Computed values

We ran HSE06 on silver cadmium gallium telluride (AgCd₂GaTe₄) [Pm, monoclinic] and found that its V/N is 33.5 A^3/atom.
We ran PBEsol on the (11-20) surface of TaWC2 [P-6m2] (7.4 Å film) and found that its D(E) averaged from about 0.2 eV below to about 0.2 eV above EF is 0.563 states/eV per atom.
When a Ta dopant on a W site in NbW₃CN₃ [P6̄m2, hexagonal] (1 of 9 replaced) is calculated with LDA, the D(E) averaged from about 0.4 eV below to about 0.4 eV above EF is 0.322 states/eV per atom.
When RbCrSe2 [R-3m] is calculated with PET-OMat-S (machine-learned potential), the lowest Γ-point phonon frequency excluding acoustic modes (imaginary reported as negative) is 69.26 cm^-1.
When ordered In₀.₅Ga₀.₅P₀.₅Sb₀.₅ [Pmm2, orthorhombic] is calculated with r²SCAN, the computed Eg is 0.25 eV.
When an Ir dopant on a Co site in iron cobalt nickel boride (FeCoNi₂B₂) [Cm, monoclinic] (1 of 6 replaced) is calculated with HISS, the D(E) averaged from about 0.4 eV below to about 0.4 eV above EF is 0.183 states/eV per atom, the spin polarization near the Fermi level is 12.27 % and the largest local magnetic moment (spin contribution) is 3.107 Bohr magnetons.
We ran BLYP on N substituting for C in Sc4C2SSe [P-6m2] (1 in 8) (remark: doubtful: it includes the strain energy of another functional's geometry) and found that its energy of substitution is -2.46 eV.
We ran PBEsol on Rb substituting for Ra in Ra2ZrSnO6 [Fm-3m] (1 in 8) and found that its largest local magnetic moment (spin contribution) is 0.044 Bohr magnetons.
When ordered Ga₀.₇₅Al₀.₂₅P [I4̄2m, tetragonal] is calculated with HSE06, the computed largest gap near EF is 2.281 eV and the computed HOMO-LUMO gap is 2.281 eV.
We ran BLYP on a Ca dopant on a Mg site in intermetallic Mg₂AuAg [P4/mmm, tetragonal] (1 of 16 replaced) (remark: doubtful: it includes the strain energy of another functional's geometry) and found that its energy of substitution is -0.02 eV.
When Pt5ZnAl2 [Cmmm] is calculated with PBEsol, the V/N is 14.3 A^3/atom.
When a Bi dopant on a Sb site in Ga₄GeSb₂Se [I4̄2m, tetragonal] (1 of 10 replaced) is calculated with r²SCAN, the energy of substitution is 0.55 eV.
We ran r²SCAN on a Pd dopant on a Rh site (site 1 of 2) in intermetallic RhAl₂ [P6̄2m, hexagonal] (5.56% Pd-doped) and found that its D(E) averaged from about 0.4 eV below to about 0.4 eV above EF is 0.280 states/eV per atom.
When a Bi dopant on a Ru site in four-layer hexagonal barium ruthenium trioxide (1 of 8 replaced) is calculated with LDA (remark: doubtful: it includes the strain energy of another functional's geometry), the energy of substitution is 1.61 eV.
We ran PBEsol on substitutional Sb in hcp cobalt metal [P6₃/mmc, hexagonal] (1 of 36 replaced) (remark: doubtful) and found that its total spin magnetic moment of the cell is 53.8 Bohr magnetons.
When a neutral Se monovacancy (site 2 of 2) in MoSeTe [P3̄m1, trigonal] (supercell of 36 atoms) is calculated with HSE06, the computed HOMO-LUMO gap is 0.000 eV.